Calculated properties

| Crystal | Space group | Case | Method | Remark | Result |
|---|---|---|---|---|---|
| ordered In<sub>0.5</sub>Al<sub>0.5</sub>P | P-4m2 | B at the P position (BP) | HSE06 hybrid DFT | - | zero-phonon transition energy for electron capture by the q = -1 defect 1.26 eV; relaxation energy for electron capture in charge state -1 0.30 eV; average phonon energy for electron capture in charge state -1 37 meV; lower-bound estimate of the Huang–Rhys parameter S for electron trapping in charge state -1 8.1; classical energy barrier to non-radiative electron capture by the defect in charge state -1 0.76 eV; PL band maximum ħω_max for radiative capture of a CBM electron in charge state -1 0.96 eV |
| ordered Mg<sub>0.25</sub>Zn<sub>0.75</sub>Se | P-43m | W at the Mg position (WMg), alloy with ordered site occupancies | DD-RSH-CAM | - | zero-phonon transition energy for electron capture by the q = +2 defect 1.74 eV; relaxation energy for electron capture in charge state +2 0.42 eV; average phonon energy for electron capture in charge state +2 22 meV; lower-bound estimate of the Huang–Rhys parameter S for electron trapping in charge state +2 19.2; classical energy barrier to non-radiative electron capture by the defect in charge state +2 1.03 eV; PL band maximum ħω_max for radiative capture of a CBM electron in charge state +2 1.32 eV |
| ZrSiO4 | I41/amd | interstitial Pt | HSE06 hybrid DFT | a lower state may be missing; a charge may not be stable; this method missed its lab check on levels | zero-phonon transition energy for electron capture by the q = +1 defect 3.44 eV; relaxation energy for electron capture in charge state +1 1.60 eV; average phonon energy for electron capture in charge state +1 62 meV; lower-bound estimate of the Huang–Rhys parameter S for electron trapping in charge state +1 25.6; classical energy barrier to non-radiative electron capture by the defect in charge state +1 0.53 eV; PL band maximum ħω_max for radiative capture of a CBM electron in charge state +1 1.84 eV |
| ordered Mg<sub>0.75</sub>Cd<sub>0.25</sub>Te | P-43m | Co at the Cd position (CoCd), alloy with ordered site occupancies | r2SCAN+rVV10 with HSE06 band edges | this method missed its lab check on levels | zero-phonon line (ZPL) for hole capture at q = -1 2.18 eV; lattice relaxation energy for hole capture by the -1 charge state 0.19 eV; average vibrational quantum for hole capture by a center of charge -1 30 meV; Huang–Rhys factor S (lower bound, hole capture, q = -1) 6.2; classical hole capture barrier from the configuration coordinate diagram (initial charge -1) 5.38 eV; 300 K emission peak width (FWHM) for capture of a VBM hole by the -1 charge state 0.24 eV |
| fluorite CeO<sub>2</sub> | - | Ni interstitial (Ni<sub>i</sub>) | HSE06 hybrid DFT | a lower state may be missing; this method missed its lab check on levels | zero-phonon line (ZPL) for hole capture at q = +1 2.62 eV; lattice relaxation energy for hole capture by the +1 charge state 1.32 eV; average vibrational quantum for hole capture by a center of charge +1 39 meV; Huang–Rhys factor S (lower bound, hole capture, q = +1) 33.5; classical hole capture barrier from the configuration coordinate diagram (initial charge +1) 0.32 eV; PL peak position for radiative hole capture by the +1 charge state 1.30 eV |
| wurtzite CdSe | P63mc | vanadium (V, which isn't a vacancy) on Cd's site | r2SCAN+rVV10 with HSE06 band edges | this method missed its lab check on levels | zero-phonon line (ZPL) for hole capture at q = 0 1.43 eV; lattice relaxation energy for hole capture by the 0 charge state 0.29 eV; average vibrational quantum for hole capture by a center of charge 0 21 meV; Huang–Rhys factor S (lower bound, hole capture, q = 0) 14.2; classical hole capture barrier from the configuration coordinate diagram (initial charge 0) 1.10 eV; 300 K emission peak width (FWHM) for capture of a VBM hole by the 0 charge state 0.30 eV |
| ordered AlSb<sub>0.125</sub>As<sub>0.875</sub> | F-43m | Ni interstitial (Ni<sub>i</sub>), alloy with ordered site occupancies | HSE06 hybrid DFT | a lower state may be missing; this method missed its lab check on levels | zero-phonon transition energy for electron capture by the q = +1 defect 0.94 eV; relaxation energy for electron capture in charge state +1 0.23 eV; PL band maximum ħω_max for radiative capture of a CBM electron in charge state +1 0.71 eV; emission bandwidth at room temperature for electron capture by a center of charge +1 0.28 eV |
| rutile GeO<sub>2</sub> | - | Ag interstitial (Ag<sub>i</sub>) | r2SCAN with HSE06 band edges | a lower state may be missing | zero-phonon transition energy for electron capture by the q = +2 defect 2.04 eV; relaxation energy for electron capture in charge state +2 1.27 eV; average phonon energy for electron capture in charge state +2 64 meV; classical energy barrier to non-radiative electron capture by the defect in charge state +2 0.12 eV; emission bandwidth at room temperature for electron capture by a center of charge +2 0.73 eV |
| GaP | - | K at the Ga position (KGa) | HSE06 hybrid DFT | - | zero-phonon line (ZPL) for hole capture at q = -2 1.20 eV; lattice relaxation energy for hole capture by the -2 charge state 0.36 eV; average vibrational quantum for hole capture by a center of charge -2 23 meV; Huang–Rhys factor S (lower bound, hole capture, q = -2) 15.6; classical hole capture barrier from the configuration coordinate diagram (initial charge -2) 0.49 eV; PL peak position for radiative hole capture by the -2 charge state 0.84 eV |
| Y<sub>3</sub>Al<sub>5</sub>O<sub>12</sub> garnet | - | Cl interstitial (Cl<sub>i</sub>) | DD-RSH-CAM | a lower state may be missing; the guest may have taken a host atom's site; this method missed its lab check on levels | zero-phonon line (ZPL) for hole capture at q = -1 4.61 eV; lattice relaxation energy for hole capture by the -1 charge state 2.59 eV; PL peak position for radiative hole capture by the -1 charge state 2.02 eV; 300 K emission peak width (FWHM) for capture of a VBM hole by the -1 charge state 0.98 eV |
| HfZrO4 | P-1 | Ag on Zr's site, an ordered alloy | DD-RSH-CAM | - | zero-phonon line (ZPL) for hole capture at q = -3 3.45 eV; lattice relaxation energy for hole capture by the -3 charge state 1.22 eV; average vibrational quantum for hole capture by a center of charge -3 59 meV; Huang–Rhys factor S (lower bound, hole capture, q = -3) 20.7; classical hole capture barrier from the configuration coordinate diagram (initial charge -3) 1.02 eV; PL peak position for radiative hole capture by the -3 charge state 2.23 eV |
| AlSb | - | Se at the Sb position (SeSb) | DD-RSH-CAM | this method missed its lab check on levels | zero-phonon line (ZPL) for hole capture at q = 0 1.55 eV; lattice relaxation energy for hole capture by the 0 charge state 0.09 eV; PL peak position for radiative hole capture by the 0 charge state 1.46 eV; 300 K emission peak width (FWHM) for capture of a VBM hole by the 0 charge state 0.16 eV |
| ordered Mg<sub>0.5</sub>Zn<sub>0.5</sub>O | Pmc2<sub>1</sub> | Mo at the Mg position (MoMg), alloy with ordered site occupancies | DD-RSH-CAM | - | zero-phonon transition energy for electron capture by the q = +3 defect 3.53 eV; relaxation energy for electron capture in charge state +3 1.37 eV; average phonon energy for electron capture in charge state +3 91 meV; lower-bound estimate of the Huang–Rhys parameter S for electron trapping in charge state +3 15.1; classical energy barrier to non-radiative electron capture by the defect in charge state +3 0.85 eV; PL band maximum ħω_max for radiative capture of a CBM electron in charge state +3 2.16 eV |
| normal spinel MgAl<sub>2</sub>O<sub>4</sub> | - | P at the Al position (PAl) | r2SCAN with HSE06 band edges | - | zero-phonon line (ZPL) for hole capture at q = 0 4.15 eV; lattice relaxation energy for hole capture by the 0 charge state 1.73 eV; average vibrational quantum for hole capture by a center of charge 0 67 meV; Huang–Rhys factor S (lower bound, hole capture, q = 0) 26.0; classical hole capture barrier from the configuration coordinate diagram (initial charge 0) 0.85 eV; 300 K emission peak width (FWHM) for capture of a VBM hole by the 0 charge state 0.86 eV |
| ordered Mg<sub>0.5</sub>Zn<sub>0.5</sub>Se | P-4m2 | Co interstitial (Co<sub>i</sub>), alloy with ordered site occupancies | r2SCAN+rVV10 with HSE06 band edges | a lower state may be missing | zero-phonon transition energy for electron capture by the q = +2 defect 2.04 eV; relaxation energy for electron capture in charge state +2 0.70 eV; average phonon energy for electron capture in charge state +2 17 meV; lower-bound estimate of the Huang–Rhys parameter S for electron trapping in charge state +2 40.4; classical energy barrier to non-radiative electron capture by the defect in charge state +2 0.65 eV; emission bandwidth at room temperature for electron capture by a center of charge +2 0.46 eV |
| InAl3As4 | P-43m | Ni on Al's site, an ordered alloy | r2SCAN with HSE06 band edges | this method missed its lab check on levels | zero-phonon transition energy for electron capture by the q = 0 defect 1.51 eV; relaxation energy for electron capture in charge state 0 0.21 eV; average phonon energy for electron capture in charge state 0 23 meV; lower-bound estimate of the Huang–Rhys parameter S for electron trapping in charge state 0 9.1; classical energy barrier to non-radiative electron capture by the defect in charge state 0 2.07 eV; emission bandwidth at room temperature for electron capture by a center of charge 0 0.25 eV |
| YAl<sub>3</sub>N<sub>4</sub> | Cm | Pt at the Y position (PtY), alloy with ordered site occupancies | r2SCAN with HSE06 band edges | - | zero-phonon transition energy for electron capture by the q = +1 defect 2.15 eV; relaxation energy for electron capture in charge state +1 0.74 eV; average phonon energy for electron capture in charge state +1 61 meV; classical energy barrier to non-radiative electron capture by the defect in charge state +1 0.68 eV; emission bandwidth at room temperature for electron capture by a center of charge +1 0.55 eV |
| Si2CN4 | Aea2 | interstitial Mn | DD-RSH-CAM | a lower state may be missing; this method missed its lab check on levels | zero-phonon line (ZPL) for hole capture at q = +1 3.95 eV; lattice relaxation energy for hole capture by the +1 charge state 2.43 eV; average vibrational quantum for hole capture by a center of charge +1 100 meV; Huang–Rhys factor S (lower bound, hole capture, q = +1) 24.3; classical hole capture barrier from the configuration coordinate diagram (initial charge +1) 0.24 eV; PL peak position for radiative hole capture by the +1 charge state 1.51 eV |
| c-BAs | - | Ar interstitial (Ar<sub>i</sub>) | HSE06 hybrid DFT | the carriers may be the host's own; a lower state may be missing; not converged with the cell's size; this method missed its lab check on levels | zero-phonon transition energy for electron capture by the q = +1 defect 1.15 eV |
| c-BP | - | Ca at the B position (CaB) | DD-RSH-CAM | this method missed its lab check on levels | zero-phonon line (ZPL) for hole capture at q = -1 1.42 eV; lattice relaxation energy for hole capture by the -1 charge state 0.16 eV; average vibrational quantum for hole capture by a center of charge -1 54 meV; Huang–Rhys factor S (lower bound, hole capture, q = -1) 3.0; classical hole capture barrier from the configuration coordinate diagram (initial charge -1) 2.41 eV; PL peak position for radiative hole capture by the -1 charge state 1.26 eV |
| tetragonal PbTiO3 | P4mm | Rh on Ti's site | r2SCAN with HSE06 band edges | - | zero-phonon transition energy for electron capture by the q = 0 defect 2.13 eV; relaxation energy for electron capture in charge state 0 0.70 eV; average phonon energy for electron capture in charge state 0 66 meV; lower-bound estimate of the Huang–Rhys parameter S for electron trapping in charge state 0 10.6; classical energy barrier to non-radiative electron capture by the defect in charge state 0 0.73 eV; emission bandwidth at room temperature for electron capture by a center of charge 0 0.55 eV |
| MgZn7Se8 | F-43m | Ni on Mg's site, an ordered alloy | HSE06 hybrid DFT | this method missed its lab check on levels | zero-phonon line (ZPL) for hole capture at q = -1 1.95 eV; lattice relaxation energy for hole capture by the -1 charge state 0.21 eV; average vibrational quantum for hole capture by a center of charge -1 24 meV; Huang–Rhys factor S (lower bound, hole capture, q = -1) 8.8; classical hole capture barrier from the configuration coordinate diagram (initial charge -1) 3.59 eV; PL peak position for radiative hole capture by the -1 charge state 1.74 eV |
| ordered Ga<sub>0.25</sub>Al<sub>0.75</sub>P | P-43m | Fe at the Ga position (FeGa), alloy with ordered site occupancies | DD-RSH-CAM | this method missed its lab check on levels | zero-phonon transition energy for electron capture by the q = 0 defect 1.30 eV; relaxation energy for electron capture in charge state 0 0.16 eV; average phonon energy for electron capture in charge state 0 48 meV; lower-bound estimate of the Huang–Rhys parameter S for electron trapping in charge state 0 3.3; classical energy barrier to non-radiative electron capture by the defect in charge state 0 1.99 eV; PL band maximum ħω_max for radiative capture of a CBM electron in charge state 0 1.13 eV |
| rhombohedral BaTiO3 | R3m | Sc on Ba's site | DD-RSH-CAM | this method missed its lab check on levels | zero-phonon line (ZPL) for hole capture at q = 0 3.85 eV; lattice relaxation energy for hole capture by the 0 charge state 1.15 eV; average vibrational quantum for hole capture by a center of charge 0 74 meV; Huang–Rhys factor S (lower bound, hole capture, q = 0) 15.5; classical hole capture barrier from the configuration coordinate diagram (initial charge 0) 1.59 eV; PL peak position for radiative hole capture by the 0 charge state 2.71 eV |